r2SCAN-D4//ωB97X-D3(BJ) predicts that the gas-phase ion-pair formation e⁻ + InCl3(NCMe) → InCl2(NCMe)⁺ + Cl⁻ + e⁻ (NCMe: acetonitrile) (remark: not checked against measurements) has a thermochemical reaction threshold ΔE(0 K) of 7.08 eV.
transition-state theory on optB88-vdW//r2SCAN+rVV10 gives the reaction [CH3O]* + RuCp2 → C5H5* + [CH3O]Ru(C5H5)* (RuCp2 = bis(cyclopentadienyl)ruthenium) at a full inhibitor layer of trimethoxy(propyl)silane (bound by Si(nPr)(OMe)3 → SiC5H13O2* + CH3O*; 1.7 per nm²), less one molecule per cell, on pristine (100) surface of TiN (1.78 nm² supercell, gas pressure 10 Pa) (remark: not checked against measurements; from a constrained structure, not a true saddle; the constraint may raise the top; with estimated vibrations) a log10 of net reaction events per site per second at 150 °C, disregarding competing reactions of -30.9, a log10 of net reaction events per site per second at 250 °C, disregarding competing reactions of -24.9 and a log10 of net reaction events per site per second at 350 °C, disregarding competing reactions of -20.8.
HSE06 predicts that N on O's site in amorphous InGaZnO4 (cooled at 3 K/ps) (at an O site originally bonded to Ga at 1.85 Å, Zn at 1.96 Å, In at 2.16 Å, In at 2.38 Å) (remark: a learned potential made the glass; not checked against measurements, and a related check on crystals missed; a single hole may be bound too weakly; one site in one model) has an effective two-electron correlation energy (U_eff) of -0.87 eV.
PBE0-D3(BJ)//ωB97X-D3(BJ) predicts that gaseous W(NH2) (name: amidotungsten) (remark: not checked against measurements) has an anion VDE of 0.72 eV.
B3LYP-D4/C-PCM with no outer waters predicts that the aqueous [HfCl3(H2O)5]⁺ ion (CN 8 dodecahedron, mult. = 1) has a shortest bond distance d(Hf–Cl) of 2.482 Å, a maximum bond length r_max(Hf–Cl) of 2.572 Å, a shortest Hf–O_w bond distance of 2.253 Å and a length of the longest hafnium–water bond of 2.343 Å.
optB88-vdW//rev-vdW-DF2 gives the reaction Ru(CH2CHCHCH2)(PhEt)* → Ru(cyclo[C(CHCH3)CHCHCHCHCH])(CH2CHCHCH2)* + H* on Ru(10-11) (PhEt: ethylbenzene) (remark: this method puts whole depositions too far uphill; a bond is so stretched that an adsorbate may be little more than its pieces) a reaction energy with each species adsorbed separately of -0.60 eV.
transition-state theory on r2SCAN+rVV10 predicts that the etch step (*O)SiF3 + HF(g) → *OH + SiF4(g) (HF breaking the last Si-O back bond, with a neighbouring group of the surface as the proton's relay; once the site has reacted with 2 HF) on a-SiO2 with 4.1 OH/nm² (1.45 nm² cell, Si site starting with 1.56, 1.57 and 1.57 Å bonds to F and one 1.60 Å bond to O) (remark: this method missed its lab check on barriers; a lower path may exist; one patch of a glass that a learned potential made; one site of one small amorphous model; the surface is metastable, as it has a lower form) has a log10 of the rate per vacant site in s⁻¹ for barrier crossing from the gas phase, 1 Torr and 250 °C of 0.5, a log10 of the rate per vacant site in s⁻¹ for barrier crossing from the gas phase, 1 Torr and 600 °C of 0.9, a common logarithm of the elementary-step rate constant in s⁻¹ at 25 °C, referenced to the adsorbed state of -0.4, a common logarithm of the elementary-step rate constant in s⁻¹ at 250 °C, referenced to the adsorbed state of 4.6 and a common logarithm of the elementary-step rate constant in s⁻¹ at 600 °C, referenced to the adsorbed state of 7.2.
r2SCAN predicts that Cl substituting for Mo at the coincidence interface of tetragonal MoSi2(110) with Ti(0001) (Mo-site substitution 0.2 Å from the interfacial plane, one impurity atom per 0.71 nm², supercell of 4:9 surface unit cells, 0.1° in-plane rotation, 2.8% and 2.5% strain applied to Ti) (remark: not checked against measurements; an idealized interface, with no sites tried inside the Ti; the solute relaxes over 1 Å off that site) has a segregation energy E_seg (zero: solute substituting in bulk MoSi2, negative: bound) of -3.53 eV.